Computed values

SiHMe3 adsorbed on bare RuAl(110), coverage 1.00 per nm², intact by r²SCAN+rVV10 (remark: at best metastable, as a reacted form is lower in r2SCAN+rVV10) => shortest bond from adsorbate H to surface Ru 2.08 Å, largest change in C-H bond length on adsorption 0.027 Å
H2 adsorbed on Ru(0001) precovered with 2.0 tmm per nm², 1.02 nm² cell, tmm: trimethylenemethane by rev-vdW-DF2 => shortest bond from adsorbate H to surface Ru 1.71 Å, H-H bond length within the adsorbate 0.96 Å